Computed values

HZO (Cmmm, #65), Cr$_{\mathrm{Hf}}$ by r2SCAN with HSE06 band edges (remark: such peaks were too low in GaN; this method missed its lab check on levels) → vertical emission energy for radiative electron capture by the 0 state 2.71 eV
atomic Ru adsorbed on Ru(0001) by r2SCAN+rVV10//rev-vdW-DF2 (remark: the same calculation in rev-vdW-DF2 missed its lab check) → formation energy relative to Ru(s) 1.37 eV
bare Ru(0001) versus methylated amorphous SiO2 (a model of SiOCH), with 2.8 Si-CH3 and 1.4 OH per nm², initial uptake of tricarbonyl(trimethylenemethane)ruthenium after the inhibitor benzaldehyde (100 Pa; a layer with a one-molecule gap in each cell wherever it stays), precursor at 10 Pa by transition-state theory on optB88-vdW//r2SCAN+rVV10 (no better than guessing on published processes) (remark: r2SCAN+rVV10 missed its lab check on sticking probabilities; first steps on ideal surfaces, not a film's selectivity; one patch of a glass that a learned potential made; the limits are for a further step that takes 1 s or no time; the slab may have a lower form; this approach missed its lab check on selectivity; uptake on Ru(0001) may be too high; uptake on SiOCH is rough) → log10 uptake-rate ratio, Ru(0001) over SiOCH, at 250 °C (lower bound) 3.8, log10 uptake-rate ratio, Ru(0001) over SiOCH, at 350 °C (lower bound) 3.1, orders of magnitude by which uptake on Ru(0001) is faster than on SiOCH at 250 °C, upper limit 5.5, orders of magnitude by which uptake on Ru(0001) is faster than on SiOCH at 350 °C, upper limit 6.6
clean α-Al$_2$O$_3$(0001) surface, ordered monolayer of the thiol C6H6S (R-SH → RS* + H*, R = phenyl, H* on a surface anion), areal density 2.56 nm⁻², 1-molecule supercell by BEEF-vdW on rev-vdW-DF2 geometries (remark: this kind of calculation missed its lab check; such changes were mostly too negative) → vacuum level shift ΔE$_{vac}$ on coating, excluding band bending -0.46 eV
the reaction RhH(PF3)* → RhH* + PF3* on Rh(111) by harmonic transition-state theory on optB88-vdW//rev-vdW-DF2 (remark: the same calculation in rev-vdW-DF2 missed its lab check on barriers; a ligand is bound by another atom than usual) → log10 k$_f$(200 °C) in s⁻¹ 11.4, log10 k$_f$(300 °C) in s⁻¹ 11.7, log10 k$_f$(400 °C) in s⁻¹ 11.9
(0001) face of beta-Si$_3$N$_4$ carrying 6.0 NH$_2$ sites and 6.0 NH sites per nm², band of the symmetric N-H stretch of hydrogen-bonded NH2 bonded to Si (the lower in wavenumber of 2 such; 2 modes per cell) at the reacting site after the step N-MoF5* + NH3 → N-MoF4(NH2)* + HF (earlier: MoF6 binds at N-H and loses F as HF; one surface proton had also moved), 1.5 nm² surface cell by GGA-PBEsol (remark: not checked against measurements; the product may have lower forms; rough, from few k-points) → IR intensity per cell summed over both in-plane directions 390 km/mol
clean TiN (100) facet, bis(ethylcyclopentadienyl)ruthenium adsorbed on a full inhibitor layer of chlorotrimethylsilane (bound by SiMe3Cl → SiC3H9* + Cl*; 2.2 per nm²), in-plane cell area 1.78 nm², pressure of the gas 10 Pa by transition-state theory on rev-vdW-DF2//r2SCAN+rVV10 (remark: not checked against measurements; with estimated vibrations) → log10(θ) at adsorption-desorption equilibrium for the intact molecule, 250 °C, reactions ignored -8.4
a free-standing (001) film of 10 cation layers cut from rutile (P42/mnm) TiO2, 2×2 cell, with 2 NH3 taken up on each face per 84 Å² cell by r2SCAN+rVV10 (remark: not checked against measurements) → mean bond length in cation plane 1 from each surface, averaged over both sides 1.846 Å, mean bond length in cation plane 2 from each surface, averaged over both sides 1.902 Å, mean bond length in cation plane 3 from each surface, averaged over both sides 1.935 Å, mean bond length in cation plane 4 from each surface, averaged over both sides 1.938 Å, mean bond length in cation plane 5 from each surface, averaged over both sides 1.942 Å